{"compound": "freestanding Hf0.5Zr0.5O2 membrane with (010) faces and 6 cation layers, derived from the polar oIII polymorph (Pca2_1)", "system": "polar axis c, Hf and Zr in alternate planes, 2×1 cell, bare, doped with 1 Ge for Hf per 53 Å² cell, dopants in the outermost cation layer", "method": "one-shot HSE06 on r2SCAN+rVV10 orbitals and geometries", "remark": "the same calculation in r2SCAN+rVV10 missed its lab check", "segregation energy from the film's middle (negative if favorable) [eV per Ge]": -0.763}